Sr6InGa2Si3 (C2, #5) by r2SCAN meta-GGA -> mean distance from In to its 2 nearest neighbours 2.738 Å, mean distance from Ga to its 2 nearest neighbours 2.584 Å